| crystal | space group | system | theory | lattice parameter along the a axis [Å] | cell length b [Å] | lattice parameter c [Å] | density [g/cm³] | average distance from each atom to its closest neighbor [Å] | shortest bond length from Si to its first coordination sphere [Å] |
|---|---|---|---|---|---|---|---|---|---|
| Zr2TaNbSi4 | P2/m, No. 10 | biaxially strained by +1% in the (100) plane | r²SCAN | 6.376 | 3.747 | 6.523 | 6.439 | 2.612 | 2.586 |